Calculated properties

| formula | space group | case | functional | remark | result |
|---|---|---|---|---|---|
| monoclinic Ag₂MgSiTeSe₃ | Cc | - | DFT-PBEsol | - | E_f -0.3 eV per atom |
| monoclinic PuK₂Cl₆ | C2/m | - | PBEsol+U+D4 | - | net magnetic moment μ 0.4 μB/atom |
| tetragonal AgNiTi₄ | P4/mmm | +1% (110) biaxial strain | DFT (r2SCAN) | - | lattice parameter a 2.968 angstrom; unit-cell parameter c 10.84 angstrom; ρ_calc 6.229 g/cm3; average nearest-neighbor distance 2.703 angstrom; min. Ti–1NN distance 2.587 angstrom; maximum distance from Ti to its first-shell neighbors 3.090 angstrom |
| MgGeAs2 | I-42d | - | DFT-PBEsol | - | mean atomic volume 25 A^3/atom |
| orthorhombic RuOCl₂ | Immm | pressure: 4 GPa | r2SCAN+D3(BJ) | - | average DOS within approximately ±0.2 eV of the Fermi level 0.239 states/eV per atom; ⟨v_F⟩ 7.340 10⁵ m/s |
| K2AgBr7 | I4/mmm | - | MS1 | - | E_f -0.9 eV per atom |
| orthorhombic CrGa₂TeO₈ | Cmmm | -2.4% (001) biaxial strain | hybrid DFT (HSE06) | - | maximum atom-resolved spin moment 2.104 μ_B |
| tetragonal Ir₆CrMo | P4/mmm | uniaxially strained by -4.5% along [100] | PET-OMat-S (machine-learned potential) | - | mean atomic volume 14 A^3/atom |
| tetragonal SnZrLaKO₆ | I-4 | -2% (110) biaxial strain | DFT (r2SCAN) | doubtful | conduction-band effective mass 1.04 m_e |
| Zr3Cr2Cu | Cmmm | - | PET-OMat-S (machine-learned potential) | - | mean atomic volume 17 A^3/atom |
| Co3Pt2Si5 | C2/m | - | MACE-MPA-0 (machine-learned potential) | - | lowest ω_opt(Γ) (< 0 if imaginary) -76.64 cm^-1 |
| cubic AsTe | Fm-3m | uniaxially strained by +0.5% along [001] | HISS+SOC | - | mean atomic volume 25 A^3/atom |
| monoclinic InB₃P₃As | Cm | -0.5% (001) biaxial strain | PET-OMat-S (machine-learned potential) | - | mean atomic volume 15 A^3/atom |
| hexagonal NaKRbSb | P6₃mc | - | DFT (r2SCAN) | - | median photon energy hν for optical transitions 3.215 eV |
| Xe | P63/mmc | at 4 GPa | PET-OMat-S+D3(BJ) (machine-learned potential) | - | mean atomic volume 41 A^3/atom |
| NaTlBr2Cl2 | Cm | - | r2SCAN+D3(BJ) | - | mean atomic volume 28 A^3/atom |